First-principles data

## La4SnPbO10 in P2/m
DFT-HSE06 results
Debye temperature from elastic constants: 404.4 K

## NaLiInGaS₄ in No. 82
DFT-PBEsol results
Debye temperature from elastic constants: 241.7 K

## VW₇Mo₄Pd₄ in No. 107
DFT-PBEsol results
Debye temperature from elastic constants: 350.9 K

## Rb₂BaCd₂S₄ in No. 12
PET-MAD-S 1.6 (machine-learned potential) results
Debye temperature from elastic constants: 162.6 K

## WMoCrC3 in Amm2
DFT-r2SCAN results
Debye temperature from elastic constants: 767.0 K

## SrAuAg₂ in No. 160
DFT (LDA) results
Debye temperature from elastic constants: 203.3 K

## CdBe₂HgTe₄ in No. 121
PET-MAD-S 1.6 (machine-learned potential) results
Debye temperature from elastic constants: 214.2 K

## Li2CdSiTe3Se in Cm
DFT-r2SCAN results
Debye temperature from elastic constants: 190.2 K

## CrMn₂Si in No. 123
DFT-r2SCAN results
Debye temperature from elastic constants: 669.5 K

## MoPtPdNi in No. 99
DFT-PBEsol results
Debye temperature from elastic constants: 371.0 K

## InGaSe₂ in No. 2
DFT-PBEsol results
Debye temperature from elastic constants: 171.9 K

## Ta₃V₃Nb in No. 148
PET-OMat-S (machine-learned potential) results
Debye temperature from elastic constants: 188.4 K